{"compound": "rhombohedral SnZrO₃", "space_group": "R3m, rhombohedral", "system": "+1% biaxial strain in the (0001) plane, other dimensions held", "method": "r2SCAN meta-GGA", "energy relative to the unstrained cell [meV/atom]": 3.233, "mean in-plane stress, positive in tension [GPa]": 3.462}
{"compound": "trigonal MgZn₃O₄", "space_group": "P3m1, trigonal", "system": "+1.2% biaxial strain in the (0001) plane", "method": "DFT (PBE)", "energy relative to the unstrained cell [meV/atom]": 2.251, "mean in-plane stress, positive in tension [GPa]": 2.377}
{"compound": "tetragonal KLaSn₂O₆", "space_group": "P4/mmm, tetragonal", "system": "+1% biaxial strain in the (110) plane", "method": "BLYP+D3(BJ)", "energy relative to the unstrained cell [meV/atom]": 2.432, "mean in-plane stress, positive in tension [GPa]": 2.746}
{"compound": "rhombohedral Li₈HfO₆", "space_group": "R3̄, rhombohedral", "system": "+3% uniaxial strain along [0001], other dimensions held", "method": "MACE-MPA-0 (machine-learned potential)", "energy relative to the unstrained cell [meV/atom]": 4.549, "uniaxial stress, positive in tension [GPa]": 5.132}